silver tetrachloroaluminate (I-4)
functional: PET-OMAD-S+D3(BJ) (machine-learned potential)
remark: doubtful: it relaxed to a cell whose proportions differ from the given one's by over 8%
C44: 6.45 GPa
Poisson's ratio ν_H in the Hill approximation: 0.357
speed of sound (longitudinal, polycrystalline): 2.528 km s⁻¹
S-wave velocity of the polycrystalline material: 1.192 km s⁻¹
Debye temperature from elastic constants: 136.6 K

CdHg4SSe4 (Imm2)
functional: r²SCAN
lowest zone-center optical phonon frequency (negative if imaginary): 14.00 cm⁻¹

PtGe2 (Pnnm), on the lattice of PtSi2
functional: GGA-PBEsol
electron-phonon resistivity at 300 K: 23.3 uOhm cm
experiment: unstrained PtGe2 (Pnnm): resistivity 28.2 μΩ cm

Ta2MnFeRu4 (I4/mmm)
functional: r²SCAN+rVV10
volume per atom: 14.5 Å^3/atom

MnNi5 (Cmmm)
functional: MACE-MPA-0 (machine-learned potential)
volume per atom: 11.3 Å^3/atom

In2AlGaN3P (Cm)
functional: DFT-LDA
remark: doubtful: it includes the strain energy of another functional's geometry
ΔE_f: -0.43 eV/atom

Rb4LiH5 (R-3m)
functional: r²SCAN
volume per atom: 23.0 Å^3/atom

RhPt5 (Cmmm), +3% equibiaxial strain in (010), other strain components zero
functional: GGA-PBEsol
remark: without LO-TO splitting
highest phonon wavenumber at q = 0 (without LO–TO splitting): 172 cm⁻¹

Pd5Sn (C2/m), (010) plane strained biaxially by +1.5%
functional: PET-OMat-S (machine-learned potential)
volume per atom: 16.1 Å^3/atom

HfZrCS (R3m)
functional: GGA-PBEsol
lowest zone-center optical phonon frequency (negative if imaginary): 164.7 cm⁻¹

Ta2WCo (Fm-3m)
functional: r²SCAN+SOC
density of electronic states g(E) within roughly 0.2 eV on either side of the Fermi level: 0.511 states/eV per atom
largest single-site spin moment (m_max): 1.461 Bohr magnetons
largest orbital moment magnitude on any atom: 0.100 Bohr magnetons

In2Al2NSb3 (Pmm2)
functional: PET-OMat-S (machine-learned potential)
Debye temperature from elastic constants: 206.6 K

Rb2CaZnF6 (Fm-3m)
functional: GGA-PBEsol
lowest zone-center optical phonon frequency (negative if imaginary): 54.25 cm⁻¹
ε_∞ (isotropic average): 2.330
average lattice thermal conductivity at 300 K: 1.646 W/mK
average κ_L at 300 K (isotopically pure): 1.650 W/mK
mean long-wavelength refractive index: 1.526
birefringence (n_e − n_o): 0.000

HfPb2GeO8 (Cmmm)
functional: r²SCAN+rVV10
hole conductivity effective mass (directional harmonic mean): 1.865 mₑ

Al3PAsSb (C2221)
functional: BEEF-vdW
volume per atom: 24.7 Å^3/atom

Cs2Ni2CoS4 (Fmmm)
functional: LDA+U
calculated energy gap: 1.55 eV